DFT results

formula & symmetry & functional & result \\
\hline
Ga$_{2}$Ir$_{2}$Y & No. 129 & r²SCAN & colour CIELAB (L*) 79; colour CIELAB (a*) 2; colour CIELAB (b*) 0.00; colour CIELAB (C*) 2 \\
NbHfTe$_{4}$ & No. 12 & r2SCAN+rVV10 & formation energy -0.7 eV per atom \\
Ga$_{4}$AuIr$_{3}$Sr$_{2}$ & No. 115 & r²SCAN & electrons per atom (filled shells, Ir 5d) 8.3; band centre from the Fermi level (filled shells, Ir 5d) -2.49 eV; electrons per atom (filled shells, Au 5d) 9.6; band centre from the Fermi level (filled shells, Au 5d) -5.50 eV; electrons per atom (filled shells, Ga 4s) 1.3; band centre from the Fermi level (filled shells, Ga 4s) -6.92 eV \\
In$_{2}$ZrY & No. 123 & r²SCAN & shear modulus 39.6 GPa; Young's modulus 102 GPa; Poisson ratio 0.28; density 7.12 g/cm³; hydrostatic bulk modulus 78.3 GPa; universal anisotropy index 1.2 \\
ZnNi$_{12}$Ti$_{3}$ & No. 123 & r²SCAN & volume 11 Å³ per atom \\
Ni$_{2}$ScP$_{2}$ & No. 139 & r²SCAN & interband ε2 (3 eV) 12; interband ε2 (5 eV) 7.7 \\
GeH2I2 & C2/m & r2SCAN+rVV10 & hole density of states mass 6.8 m_e; effective density of valence states at 300 K 4.5e+20 per cm³; distance to the next valence band 0.85 eV \\
(C$_{12}$H$_{14}$N$_{2}$)Cl$_{2}$ & No. 2 & r2SCAN+rVV10 & field gradient Vzz (N) 2.69 ×10²¹ V/m²; field gradient's asymmetry (N) 0.13; quadrupole coupling size (N) 1.33 MHz; highest NQR line (N) 1.04 MHz; field gradient Vzz (Cl) 3.05 ×10²¹ V/m²; field gradient's asymmetry (Cl) 0.12 \\
Ga$_{4}$CaLi & No. 187 & r²SCAN & mean interband ε2 from 800 to 2500 nm 15 \\
C$_{14}$H$_{24}$AuKN$_{2}$O$_{6}$S$_{2}$ & No. 2 & r2SCAN + spin-orbit coupling & valence spin splitting 0.00 meV; valence spin splitting coefficient α 0.00 eV Å; conduction spin splitting 0.00 meV; conduction spin splitting coefficient α 0.00 eV Å \\
Fe$_{2}$YAs$_{2}$ & No. 139 & r²SCAN & volume 18 Å³ per atom \\
In$_{3}$AgCa$_{6}$ & No. 11 & r²SCAN & volume 30 Å³ per atom \\